Calculations on Ti₂ReNi₂Ga (space group #164) with PBEsol yield a bulk modulus of 198 GPa. Calculations on Ag2MoO5 (space group P-1) with r2SCAN+U yield a bulk modulus of 60 GPa. With r2SCAN+U+rVV10, we obtain for Co₄(H₂PO₃)(H₃PO₂)(H₂PO₂)₂Cl₅·3H₂O (space group #1) a bulk modulus of 29 GPa. Calculations on NiHg₃ (space group #69) with r2SCAN yield a bulk modulus of 74 GPa. With r2SCAN+rVV10, we obtain for Cs5Y6CuSe12 (space group P-62m) a bulk modulus of 32 GPa. Calculations on Ba₂ZnO₂Cl₂ (space group #64) with r2SCAN yield a bulk modulus of 48 GPa. With r2SCAN, we obtain for Zn7Al22O40 (space group P1) a bulk modulus of 209 GPa. With r2SCAN, we obtain for Sc2TaC2N (space group P-3m1) a bulk modulus of 233 GPa. With r2SCAN, we obtain for VMoAl3Si (space group C2) a bulk modulus of 144 GPa. With r2SCAN+rVV10, we obtain for AgAuScInO₄ (space group #160) a bulk modulus of 143 GPa. With r2SCAN, we obtain for MnCo₁₀B₃ (space group #225) a bulk modulus of 206 GPa. With r2SCAN, we obtain for MgCrN₂ (space group #194) a bulk modulus of 211 GPa. Calculations on CuAl₂O₄ (space group #141) with r2SCAN+U+rVV10 yield a bulk modulus of 209 GPa. Calculations on CdBe₂S₃ (space group #36) with r2SCAN+rVV10 yield a bulk modulus of 85 GPa. Calculations on CaCdTeO₅ (space group #5) with r2SCAN yield a bulk modulus of 127 GPa. In experiments on Sn (tetragonal, I41/amd), the bulk modulus is 55.4 GPa (298 K). Calculations on Sn (space group I4/mmm) with r2SCAN+rVV10 yield a bulk modulus of 49 GPa. With r2SCAN, we obtain for Zn2MoO4 (space group P4122) a bulk modulus of 186 GPa. With r2SCAN+rVV10, we obtain for NaCr₂Te₄ (space group #166) a bulk modulus of 41 GPa. With r2SCAN, we obtain for hexagonal CoNiP a bulk modulus of 237 GPa. Calculations on CuSO3F (space group C2/m) with r2SCAN yield a bulk modulus of 11 GPa. With r2SCAN+U, we obtain for PbMgV₂O₈ (space group #12) a bulk modulus of 75 GPa. Calculations on SrMg₁₅O₁₆ (space group #229) with r2SCAN yield a bulk modulus of 157 GPa. With r2SCAN, we obtain for CsMgAlH₆ (space group #74) a bulk modulus of 37 GPa. With r2SCAN, we obtain for W3Te2Se4 (space group C2/m) a bulk modulus of 31 GPa. With r2SCAN+U+rVV10, we obtain for LiVF6 (space group R3) a bulk modulus of 19 GPa. Calculations on Sr₃Zr₂NbN₆ (space group #12) with r2SCAN+rVV10 yield a bulk modulus of 175 GPa. With r2SCAN, we obtain for LaCo2 (space group P6/mmm) a bulk modulus of 88 GPa. Calculations on Pt₃Ag₅Ga (space group #164) with r2SCAN yield a bulk modulus of 134 GPa. Calculations on SbB₄As₃O₁₆ (space group #146) with r2SCAN yield a bulk modulus of 29 GPa. With r2SCAN, we obtain for Mg₃Pt (space group #221) a bulk modulus of 80 GPa. In experiments on Zn (P63/mmc), the bulk modulus is 69.4 GPa. Calculations on hexagonal close-packed Zn with r2SCAN+rVV10 yield a bulk modulus of 87 GPa. With r2SCAN, we obtain for Co₁₃Zn₂GeN₃ (space group #12) a bulk modulus of 216 GPa.